Computed values

formula & symmetry & theory & remark & energy of mixing from AlP and GaP in the F-43m structure [meV/atom] \\
\hline
AlGaP$_{2}$ & No. 115 & WC & doubtful: it includes the strain energy of another functional's geometry & 3.863 \\